DFT-r2SCAN gives an indium dopant on a nickel site (In_Ni) in NiSi₂ (Fm3̄m, No. 225) (rich limits from the elemental reference phases or the onset of spontaneous vacancy formation, neglecting secondary compound phases) (remark: not checked against measurements) a dissolution energy of In from bulk In (Ni-rich) of 4.97 eV and a dissolution energy of In from bulk In (Si-rich) of 4.64 eV. RPBE on r2SCAN geometries predicts that Ca on W's site in W2C (P-31m) (remark: not checked against measurements) has a Ca impurity formation energy, referenced to bulk Ca and bulk W of 1.29 eV. PBE0-D3(BJ) on r2SCAN+rVV10 geometries gives one HF molecule in Si-rich hydrogenated amorphous silicon nitride (a-SiN:H, 13 at.% H, Si₅₂N₅₆H₁₆ supercell) (guest in the most stable position of one cell, its centre 1.1 Å from the nearest atom of the empty glass, nearest guest–host pair H–N at 1.57 Å) (remark: not checked against measurements; the glass is a bond-switching model; for the intact gas, which may also react with the glass) an incorporation energy E_inc (free-gas reference, negative means bound) of -0.54 eV. DFT-r2SCAN predicts that the V_Ni–B complex in Ni₂Si (Pnma, No. 62) (Ni vacancy plus B, lowest of the inequivalent sites, 8 Ni in the first shell, one Si atom hopped from its own site onto an Ni site, vacancy formation energy included, B reference B₂H₆ minus released H₂, removed Ni relative to pure Ni) (remark: not checked against measurements) has a solution energy E_sol excluding zero-point energy of 2.72 eV and a solution energy E_sol including zero-point energy of 2.35 eV. DD-PBE0 on r2SCAN geometries gives an extra Y atom in amorphous SiOₓ with x = 1.5 (in the 0 charge state, mean over the most stable site of each cell) (remark: not checked against measurements; the glass is a bond-switching model) a solution energy (atomic Y reference) of -3.15 eV. PBEsol on r2SCAN geometries predicts that a rhenium dopant on a molybdenum site (Re_Mo) in MoC (P6̄m2, No. 187) (rich limits from the elemental reference phases or the onset of spontaneous vacancy formation, neglecting secondary compound phases) (remark: not checked against measurements) has a dissolution energy of Re from bulk Re (Mo-rich) of 0.01 eV and a dissolution energy of Re from bulk Re (C-rich) of -0.44 eV. r2SCAN+rVV10 on rescaled r2SCAN geometries predicts that the V_Ni–P complex in Ni₃Al (Pm3̄m, No. 221) (relative to the vacancy-free host, P adjacent to 8 Ni and 4 Al, PH₃ as P source and H₂ as by-product, pure Ni as reservoir for the removed Ni) (remark: not checked against measurements; run without spin, though r2SCAN would give the crystal moments) has a solution energy E_sol excluding zero-point energy of -1.28 eV and a solution energy with zero-point vibrational energy (ZPVE) evaluated at the r2SCAN level of -1.48 eV. r2SCAN on r2SCAN+rVV10 geometries predicts that one CH4 molecule in GeSe₂ in the amorphous state (guest in the most stable position of one cell, its centre 3.45 Å from the nearest atom of the empty glass, nearest guest–host pair H–Se at 2.98 Å) (remark: not checked against measurements; a learned potential made the glass) has an incorporation energy E_inc (free-gas reference, negative means bound) of -0.05 eV. optB86b-vdW on r2SCAN geometries predicts that a rhenium dopant on a scandium site (Re_Sc) in ScAl (Pm3̄m, No. 221) (rich limits from the elemental reference phases or the onset of spontaneous vacancy formation, neglecting secondary compound phases) (remark: not checked against measurements) has a dissolution energy of Re from bulk Re (Sc-rich) of 1.80 eV and a dissolution energy of Re from bulk Re (Al-rich) of 0.85 eV. PBEsol on r2SCAN geometries predicts that a gold dopant on a rhodium site (Au_Rh) in RhAl (Pm3̄m, No. 221) (rich limits from the elemental reference phases or the onset of spontaneous vacancy formation, neglecting secondary compound phases) (remark: not checked against measurements) has a dissolution energy of Au from bulk Au (Rh-rich) of 2.27 eV and a dissolution energy of Au from bulk Au (Al-rich) of 0.33 eV. r2SCAN+rVV10 predicts that one He atom in Y₂Si₂O₇ in the amorphous state (guest in the most stable position of one cell, its centre 2.57 Å from the nearest atom of the empty glass, nearest guest–host pair He–O at 2.60 Å) (remark: not checked against measurements; a learned potential made the glass) has an incorporation energy E_inc (free-gas reference, negative means bound) of 0.02 eV and a ZPE term in the dissolution energy of 0.03 eV. DFT-r2SCAN predicts that an extra Zn atom in amorphous Na2Si2O5 (charge +1, Fermi level at mid-gap, mean over cells' lowest sites) (remark: not checked against measurements; a learned potential made the glass) has a heat of solution relative to bulk Zn of 0.90 eV and a solution energy (atomic Zn reference) of -0.58 eV.